N_O in amorphous In-Ga-Zn-O (In:Ga:Zn = 2:1:2), charge 0, with N bonded to Ga at 1.90 Å, In at 2.20 Å, In at 2.33 Å, In at 2.39 Å; r2SCAN (remark: a learned potential made the glass); Bader effective charge of that N -1.23 e